First-principles data

Zr5Ni3 (P4/mmm), at the lattice parameters of Ti5Ni3 by PET-OMat-S (machine-learned potential) => lowest zone-centre optic mode frequency (negative when imaginary) 72.52 1/cm
HfSiC2 (Pmn21) by PET-OMAD-S (machine-learned potential) => lowest zone-centre optic mode frequency (negative when imaginary) 113.4 1/cm
beta-gold monoselenide (C2/m), uniaxial strain ∥ [001]: +1% by r²SCAN+D3(BJ) => lowest zone-centre optic mode frequency (negative when imaginary) 53.36 1/cm
CsLiCu2Br4 (I222), +0.5% uniaxial strain along [100] by r2SCAN meta-GGA => lowest zone-centre optic mode frequency (negative when imaginary) 14.70 1/cm, direction-averaged optical dielectric constant 3.014, mean long-wavelength refractive index 1.736
Ca3Sb2S4Te2 (R-3m), +1.5% (0001) biaxial strain, out-of-plane dimension fixed by r²SCAN+D3(BJ) => lowest zone-centre optic mode frequency (negative when imaginary) 23.10 1/cm
CdSnSb2 (I-42d) by DFT-LDA => lowest zone-centre optic mode frequency (negative when imaginary) 34.50 1/cm
HfSnO4 (I41/amd) by HSE06 hybrid DFT => lowest zone-centre optic mode frequency (negative when imaginary) 82.78 1/cm
NbTaAl2 (Cmmm) by PET-OMAD-S (machine-learned potential) => lowest zone-centre optic mode frequency (negative when imaginary) 78.70 1/cm
Mg2C3 (C2/m), +1.5% biaxial strain in the (100) plane by HISS => lowest zone-centre optic mode frequency (negative when imaginary) 224.7 1/cm
CuGeP2 (I-42d), ε_biax = -1% in the (001) plane by r2SCAN meta-GGA => lowest zone-centre optic mode frequency (negative when imaginary) 107.1 1/cm
B3AlNSb3 (R3m) by PET-OMAD-S (machine-learned potential) => lowest zone-centre optic mode frequency (negative when imaginary) -275.6 1/cm
palladium diselenide (P21/c), P = 3 GPa by vdW-DF3-opt2 => lowest zone-centre optic mode frequency (negative when imaginary) 52.91 1/cm
Zr2VC2N (I4/mmm) by DFT (PBEsol) => lowest zone-centre optic mode frequency (negative when imaginary) -150.0 1/cm
HgZn2S3 (P63mc) by Stillinger-Weber (force field) => lowest zone-centre optic mode frequency (negative when imaginary) 28.92 1/cm
YGaAl2N4 (Pmm2), +3.6% uniaxial strain along [010], other dimensions held by r2SCAN meta-GGA => lowest zone-centre optic mode frequency (negative when imaginary) 132.1 1/cm, direction-averaged optical dielectric constant 5.477, mean long-wavelength refractive index 2.340
BaAs2P (C2/m) by DFT (PBEsol) => lowest zone-centre optic mode frequency (negative when imaginary) 52.86 1/cm
Sr5CaAg4Li2 (C2/m) by DFT (PBEsol) => lowest zone-centre optic mode frequency (negative when imaginary) 37.49 1/cm
HfSe2I2 (C2/m) by HSE06+D3 => lowest zone-centre optic mode frequency (negative when imaginary) 44.38 1/cm
MgRuGe2O6 (C2/m), at the lattice parameters of MgRuPb2O6 by r2SCAN meta-GGA (remark: doubtful) => lowest zone-centre optic mode frequency (negative when imaginary) -95.44 1/cm
ScInN (R-3m) by DFT (PBEsol) => lowest zone-centre optic mode frequency (negative when imaginary) 32.02 1/cm
WMo2Cr (F-43m) by DFT (PBEsol) => lowest zone-centre optic mode frequency (negative when imaginary) 187.4 1/cm
Sr2TiGeO6 (Fm-3m) by DFT-LDA => lowest zone-centre optic mode frequency (negative when imaginary) -32.92 1/cm
LiScSn2O6 (R3), uniaxial strain ∥ [0001]: -2.4% by rigid-ion Morse (force field) => lowest zone-centre optic mode frequency (negative when imaginary) 165.4 1/cm
Ti6PdPt (Pm-3), ε_biax = +2.25% in the (110) plane by r2SCAN meta-GGA => lowest zone-centre optic mode frequency (negative when imaginary) 117.3 1/cm